## UIr2Ge2 in I4/mmm, (001) in-plane biaxial strain of +3%
v2-sregTM results
remark: not the ground state
mean density of states in a window of roughly ±0.2 eV centred on E_F: 1.078 states/eV per atom
spin polarization ratio near the Fermi energy: 60.35 %
highest spin magnetic moment among all atomic sites: 2.329 μ_B